According to HSE06, the point defect Pt<sub>Si</sub> in α-quartz silicon dioxide in P3<sub>2</sub>21, trigonal (most favourable atomic arrangement for each defect charge) (remark: the spin is unsure; the supercell may bias an open shell's anisotropy; not checked against measurements) has a ΔE<sub>form</sub> at ε<sub>vol</sub> = -1.5% (hydrostatic), q = +1, E<sub>F</sub> at VBM of -5 meV, a ΔE<sub>form</sub> at ε<sub>vol</sub> = +1.5% (hydrostatic), q = +1, E<sub>F</sub> at VBM of 15 meV, a formation enthalpy change of the defect in charge state +1 with -2% equibiaxial strain in the (001) plane, Fermi energy at the valence-band edge of -141 meV, a formation enthalpy change of the defect in charge state +1 with +2% equibiaxial strain in the (001) plane, Fermi energy at the valence-band edge of 186 meV, an E<sub>form</sub>(ε = -1%) − E<sub>form</sub>(ε = 0), uniaxial σ ∥ [100], q = +1, E<sub>F</sub> = E<sub>V</sub>, lowest-energy orientation of -59 meV and an E<sub>form</sub>(ε = +1%) − E<sub>form</sub>(ε = 0), uniaxial σ ∥ [100], q = +1, E<sub>F</sub> = E<sub>V</sub>, lowest-energy orientation of 0 meV.
At the r²SCAN level, an O vacancy with added 2 H near the interface of amorphous SiO2 on amorphous InGaZnO4 (model 2) (3.2 Å into the amorphous InGaZnO4 from interface 1) (remark: one site in one model; the passivant doesn't stay bonded at the defect; the defect moves or rebonds away from this site; its depth differs with its charge; this method missed its lab check) shows an O–H interatomic distance, q = +4 of 0.973 Å, a ν̃_harm(O-H), charge state +4 of 3615 cm⁻¹, an anharmonic O–H stretching frequency, charge state +4 of 3414 cm⁻¹, a harmonic ω(O-D) at charge state +4 of 2632 cm⁻¹ and an anharmonic O-D stretching frequency, charge state +4 of 2525 cm⁻¹.
At the rev-vdW-DF2 level, Ni in place of one Co atom 0.7 Å below the Si-terminated CoSi2(111) surface (remark: this method missed its lab check on pure metals; the thin clean slab is slightly more stable with its upper planes slid) shows a substitution energy (Ni taken from ferromagnetic solid Ni, Co returned to ferromagnetic solid Co) of -0.13 eV and an energy of segregation from the corresponding site 3.8 Å deep to this site (negative if favorable) of -0.14 eV.
According to r²SCAN, an O atom (bonded to 1 In, 1 Ga and 2 Zn; 2.94 Å from the defect) at an O vacancy (charge 0; the missing O was bonded to 1 In, 1 Ga and 2 Zn; nearest metals Ga at 1.5 Å, In at 1.9 Å, Zn at 2.4 Å, Zn at 2.5 Å and Zn at 3.6 Å) in underdense amorphous InGaZnO<sub>4</sub> of density 5.24 g/cm³ (remark: such values missed their lab check; a learned potential made the glass) has a ¹⁷O quadrupole coupling constant (C_Q) of 3.22 MHz and a η<sub>Q</sub> of 0.80.